Simulation summary

[N12] Ca6IrAg5 (space group Cmmm) (remark: doubtful: it includes the strain energy of another functional's geometry): E_f = -0.17 eV/atom
[vdW-DF3-opt1] Y2Pt6Si (space group C2/m) (remark: doubtful: it includes the strain energy of another functional's geometry): E_f = -1.07 eV/atom
[DFT-PBEsol] Y3Pd2Al (space group P4/mmm): E_f = -0.72 eV/atom
[r2SCAN-L] Sn2BiSbSe2S3 (space group Cm) (remark: doubtful: it includes the strain energy of another functional's geometry): E_f = -0.35 eV/atom
[mBEEF] Fe2ZnAl (space group I-4m2) (remark: doubtful: it includes the strain energy of another functional's geometry): E_f = -0.16 eV/atom
[DFT (r2SCAN)] Hf4NiSn (space group P4/mcc): E_f = -0.30 eV/atom
[N12] Pt4S2Se3Te3 (space group Cm) (remark: doubtful: it includes the strain energy of another functional's geometry): E_f = -0.29 eV/atom
[MACE-MPA-0+D3(BJ) (machine-learned potential)] Ca3Ag3AsP2 (space group P-6): E_f = -0.81 eV/atom
[hybrid DFT (HSE06)] Mg3Y3PdCuGa (space group P-6): E_f = -0.53 eV/atom
[DFT (r2SCAN)] Hf3Zr3RuS (space group P1): E_f = -0.48 eV/atom
[hybrid DFT (HSE06)] Zr6MoWN12 (space group Cm): E_f = -1.30 eV/atom
[MACE-MPA-0+D3(BJ) (machine-learned potential)] Al4TiGeO10 (space group Amm2): E_f = -2.97 eV/atom
[DFT (r2SCAN)] IrNi5Zn6 (space group Cmmm): E_f = -0.25 eV/atom
[MS-B86bl] C40 tantalum digermanide (remark: doubtful: it includes the strain energy of another functional's geometry): E_f = -0.29 eV/atom
[PBEsol+D3(BJ)] BaCaCdPBi (space group Cmc21) (remark: doubtful: it includes the strain energy of another functional's geometry): E_f = -0.89 eV/atom
[DFT (r2SCAN)] SrIrSi (space group P213): E_f = -0.79 eV/atom